First-principles data

Br<sub>6</sub>LiPbPu (P-31c, #163) by r2SCAN+rVV10 => m<sub>e</sub>* in the ab plane 24 mₑ, conduction-band effective mass along c 34 mₑ
Co<sub>2</sub>MgO<sub>6</sub>Sb (R3, #146) by r2SCAN+U => principal EFG component V<sub>zz</sub> at the Mg site 0.46 ×10²¹ V/m², magnesium electric field gradient (EFG) asymmetry parameter 0.00, Mg quadrupolar coupling magnitude 2.19 MHz, highest-frequency Mg NQR line 0.658 MHz, principal EFG component V<sub>zz</sub> at the Sb site 2.85 ×10²¹ V/m², antimony electric field gradient (EFG) asymmetry parameter 0.00
Al<sub>4</sub>Ni<sub>2</sub>Sc<sub>5</sub> (Pbam, #55) by DFT (r2SCAN) => d<sub>NN</sub>(Sc–Ni) 2.56 Å, d<sub>NN</sub>(Ni–Al) 2.65 Å, d<sub>NN</sub>(Sc–Al) 2.90 Å
F<sub>6</sub>Fr<sub>2</sub>Pu (P-3m1, #164) by DFT (r2SCAN) => ΔE<sub>f</sub> -3.52 eV/atom
C<sub>12</sub>H<sub>22</sub>N<sub>4</sub>O<sub>10</sub> (P-1, #2) by r2SCAN+rVV10 => ΔE<sub>f</sub> -0.56 eV/atom
NbO<sub>6</sub>SbTi (P-1, #2) by DFT (r2SCAN) => Nb quadrupolar coupling magnitude 38.7 MHz, highest-frequency Nb NQR line 6.20 MHz, principal EFG component V<sub>zz</sub> at the Sb site -35.4 ×10²¹ V/m², antimony electric field gradient (EFG) asymmetry parameter 0.35, Sb quadrupolar coupling magnitude 465 MHz, highest-frequency Sb NQR line 136 MHz
AgNi<sub>2</sub>S<sub>4</sub> (Fd-3m, #227) by hybrid DFT (HSE06) => calculated band gap in one spin channel 1.59 eV
Ni2Cu3Zn3 (P-62m) by DFT (r2SCAN) => plasma energy ħω_p 5.99 eV, Fermi-surface rms average of v<sub>F</sub> 7.11 ×10⁵ m/s, interconnect figure of merit ρλ 10.5 ×10⁻¹⁶ Ω m², lowest plasma frequency ω<sub>p</sub> 5.83 eV, maximum plasma frequency 6.07 eV, electrical resistivity times electron mean free path (ρ·λ) for transport along the best axis 9.40 ×10⁻¹⁶ Ω m²
HSeTaTe (R3m, #160) by r2SCAN+rVV10 => valence-band hole effective mass within the ab plane 0.65 mₑ, hole effective mass along the c axis 1.1 mₑ
CrNiPt<sub>2</sub> (P4/mmm, #123) by DFT (r2SCAN) => d<sub>NN</sub>(Cr–Pt) 2.67 Å, d<sub>NN</sub>(Ni–Pt) 2.67 Å
Se<sub>4</sub>TiZr<sub>2</sub> (C2/m, #12) by DFT (r2SCAN) => second-order elastic constant C<sub>46</sub> 12.5 GPa
Li<sub>2</sub>RbS<sub>4</sub>Sb (I-42m, #121) by r2SCAN+rVV10 => electron effective mass 0.75 mₑ
Bi<sub>8</sub>Ca<sub>3</sub>Pd<sub>4</sub> (Pbam, #55) by r2SCAN+rVV10 => second-order elastic constant C<sub>11</sub> 80.3 GPa, second-order elastic constant C<sub>12</sub> 43.3 GPa, second-order elastic constant C<sub>13</sub> 37.4 GPa, second-order elastic constant C<sub>22</sub> 91.7 GPa, second-order elastic constant C<sub>23</sub> 49.8 GPa, second-order elastic constant C<sub>33</sub> 93.2 GPa
RbGaH2AsO4F3 (C2/c) by DFT (r2SCAN) => energy separation ΔE to the next valence band 0.00 eV
AuGe<sub>2</sub>Zr<sub>2</sub> (P4/mbm, #127) by DFT (r2SCAN) => Ge quadrupolar coupling magnitude 52.9 MHz, highest-frequency Ge NQR line 8.81 MHz
CuPH2Se4 (P1) by r2SCAN shifted to the HSE06 gap => calculated onset–gap separation (E<sub>onset</sub> − E<sub>gap</sub>) 0.17 eV, photon energy at which the direct absorption coefficient reaches 10 μm⁻¹ 2.55 eV, α at 589 nm (direct transitions only) 0.00 per μm, ideal solar cell efficiency for a 0.5 μm thick absorber with direct absorption only 14.1 %
Ac<sub>3</sub>N<sub>6</sub>V<sub>2</sub> (I4/mmm, #139) by DFT (r2SCAN) => optical reflectivity R at 450 nm 33 %, optical reflectivity R at 550 nm 33 %, optical reflectivity R at 633 nm 35 %, optical reflectivity R at 650 nm 35 %
LaMg<sub>5</sub> (P6/mmm, #191) by DFT (r2SCAN) => ρλ product along the least favorable axis 26.6 ×10⁻¹⁶ Ω m²
Au<sub>2</sub>Se<sub>4</sub>SnSr (I222, #23) by r2SCAN+rVV10 => modulus of elasticity in shear 9.1 GPa, Young's modulus E 24.9 GPa, lateral contraction ratio ν 0.36, ρ<sub>calc</sub> 6.87 g/cm³, bulk modulus −V(∂P/∂V) 29.2 GPa, Ranganathan–Ostoja-Starzewski anisotropy index 2.5
Cu2MgTiS4 (I-42m) by DFT (r2SCAN) => calculated direct gap E<sub>g</sub>^dir 1.00 eV
Al<sub>12</sub>Co (Im-3, #204) by DFT (r2SCAN) => n(Co 3d) per atom summed over filled states 8.0, occupied Co 3d band center relative to the Fermi level -2.27 eV, n(Al 3p) per atom summed over filled states 2.1, occupied Al 3p band center relative to the Fermi level -4.47 eV
cesium platinide (P6<sub>3</sub>/mmc, #194) by DFT (r2SCAN) => electron effective mass 0.54 mₑ
AuCa<sub>2</sub>Pd<sub>3</sub>Sn<sub>4</sub> (P-4m2, #115) by DFT (r2SCAN) => plasma energy ħω_p 5.15 eV, Fermi-surface rms average of v<sub>F</sub> 7.36 ×10⁵ m/s, interconnect figure of merit ρλ 14.1 ×10⁻¹⁶ Ω m², lowest plasma frequency ω<sub>p</sub> 3.72 eV, maximum plasma frequency 5.73 eV, electrical resistivity times electron mean free path (ρ·λ) for transport along the best axis 11.1 ×10⁻¹⁶ Ω m²
RbTl(HF2)2 (I422) by DFT (r2SCAN) => mean Rb Bader volume 24.8 Å3, mean Tl Bader volume 28.9 Å3, mean H Bader volume 0.9 Å3, mean F Bader volume 16.7 Å3
Au<sub>5</sub>InSr (I-4m2, #119) by DFT (r2SCAN) => ε<sub>1</sub> at 633 nm -11, ε<sub>2</sub> at 633 nm 23
V4O5F7 (P1) by r2SCAN+U => volume 12.3 Å³/atom
Rb3Na2TlBi2 (P3m1) by r2SCAN+rVV10 shifted to the HSE06 gap => index of refraction at 589 nm for light polarized perpendicular to the c-axis 3.38, refractive index n in the crystallographic c direction at λ = 589 nm 2.84
RbNaSn2Br6 (R3) by r2SCAN+rVV10 shifted to the HSE06 gap => index of refraction at 589 nm for light polarized perpendicular to the c-axis 2.32, refractive index n in the crystallographic c direction at λ = 589 nm 2.34
Ir<sub>7</sub>Ni<sub>3</sub> (C2/m, #12) by DFT (r2SCAN) => Ni-3d N(E<sub>F</sub>) per eV per Ni atom 0.83, Ir-5d N(E<sub>F</sub>) per eV per Ir atom 0.92
BaH<sub>2</sub>O<sub>14</sub>Se<sub>4</sub>V<sub>2</sub> (P2<sub>1</sub>/c, #14) by r2SCAN+U => second-order elastic constant C<sub>11</sub> 108 GPa, second-order elastic constant C<sub>12</sub> 21.5 GPa, second-order elastic constant C<sub>13</sub> 31.2 GPa, second-order elastic constant C<sub>22</sub> 56.4 GPa, second-order elastic constant C<sub>23</sub> 22.7 GPa, second-order elastic constant C<sub>33</sub> 121 GPa
As<sub>2</sub>S<sub>4</sub>Sn<sub>3</sub>Te<sub>2</sub> (R-3m, #166) by r2SCAN+rVV10 => d<sub>NN</sub>(As–Te) 2.79 Å, d<sub>NN</sub>(As–S) 2.81 Å, d<sub>NN</sub>(Sn–S) 2.82 Å
NdZnSn (P63/mmc) by DFT (r2SCAN) => n(Sn 5p) per atom summed over filled states 3.4, occupied Sn 5p band center relative to the Fermi level -2.38 eV